DFT results

monoclinic benzene (C6H6) (P21/c, #14); rVV10; theoretical smallest direct gap: 4.167 eV
C28H12F4N4O2S2 (P-1, #2), pressure: 4 GPa; HSE06+D3(BJ); theoretical smallest direct gap: 0.803 eV
barium tin telluride BaSn2Te3 (P-3m1, #164), +2.4% uniaxial strain parallel to [0001]; PBE0; theoretical smallest direct gap: 1.392 eV
Al2Ga3P4As (R3m, #160), in the unit cell of Ga3Al2P4Sb; HSE06; theoretical smallest direct gap: 2.141 eV
wurtzite MgTe, uniaxial strain ∥ [11-20]: -4.5%, transverse dimensions constant; AM05; theoretical smallest direct gap: 2.496 eV; vs measured: unstrained MgTe (β, wurtzite, P63mc): band gap 3.49 eV (direct)
lithium niobium oxide Li7NbO6 (R3, #146); HSE06@PBE; theoretical smallest direct gap: 6.073 eV
CH4N2Se (P4/nmm, #129); rev-vdW-DF2; theoretical smallest direct gap: 3.546 eV
barium aluminum oxide BaAl4O7 (C2/c, #15), +3.6% uniaxial strain parallel to [001]; r2SCAN; theoretical smallest direct gap: 4.493 eV